Calculated properties

When Cs2ZrBr3I3 (R3m) (+3% biaxial strain in the (0001) plane, other dimensions held) is calculated with HSE06@PBE, the calculated band gap is 3.4 eV.

We ran DFT-PBE on Si4TiZr (F222) (uniaxial strain ∥ [100]: -2.4%) and found that its lattice constant a is 4.851 Å, its lattice constant b is 8.543 Å, its lattice constant c is 8.831 Å, its density is 4.563 g/cm³, its mean distance to the nearest neighbour is 2.602 Å and its shortest distance from Ti to its first shell of neighbours is 2.630 Å.

When BGaNP (P3m1) (with the lattice vectors of AlBNP) is calculated with rev-vdW-DF2, the mean distance to the nearest neighbour is 2.039 Å and the mean distance from the Ga site to its 9 nearest neighbours is 2.645 Å.

We ran DFT-r2SCAN on NbO5Ta (Pmn21) (uniaxial strain ∥ [001]: -1.5%) and found that its energy relative to the unstrained cell is 2.362 meV/atom and its uniaxial stress, positive in tension is -3.470 GPa.